Mo3VS6Se2 [Pm], neutral vacancy on the Se sublattice (v_Se) (next to 1 Mo and 2 V), 24-atom cell, from the pure elements; rev-vdW-DF2 (remark: doubtful: it includes the strain energy of another functional's geometry); ΔE_f 2.18 eV
AgC2N2H4S [P-1], Cd substituting for Ag, 1 in 6; PET-OMat-S+D3(BJ) (machine-learned potential) (remark: doubtful: the cell isn't fully relaxed); energy of substitution -0.38 eV
AuCu2Zn(110) [Pmmm], 17.4 Å film; DFT (LDA); vacuum work function 5.22 eV
Zr3Sn, (001) film, about 10 Å thick, with Pb for the outermost Sn; MGGAC; density of states within about 0.2 eV of the Fermi energy 1.059 states/eV per atom
Sc2ZnAl3 [P63/mmc], Cu dopant on a Zn site (Cu_Zn), 1 in 6; DFT-r2SCAN; lattice constant a 5.345 Å; c-axis length 8.479 Å; average distance from the impurity site to the 6 nearest atoms 2.589 Å; relative change in mean atomic volume -0.558 %
Sn5BiSe6 [C2/m], (010) surface, 18.6 Å film; DFT (LDA); density of states within about 0.2 eV of the Fermi energy 0.281 states/eV per atom
Bi2InSbTe6 [Imm2], (010) surface, 9.5 Å film; DFT-PBEsol; density of states within about 0.2 eV of the Fermi energy 0.588 states/eV per atom
Ti3Mn3Cr2 [R-3m]; DFT (LDA); density of states within about 0.4 eV of the Fermi energy 0.982 states/eV per atom
AuAg4Sn(110) [Amm2], 7.7 Å film; DFT-r2SCAN (remark: doubtful: the cells may differ in a second way, such as a distortion that only some of them made, so their differences needn't come from the stated change); surface formation energy 0.66 J/m2
Mg6In2Ga(10-10) [P-62m], 6.9 Å film; DFT (LDA); vacuum work function 4.17 eV
ScWN3 [P21/m], (001) surface, 15.0 Å film; DFT-HSE06; calculated energy gap 2.71 eV
Hg2SiTe4(101) [I-42m], 11.1 Å film; r2SCAN+rVV10+SOC; ionisation energy 5.36 eV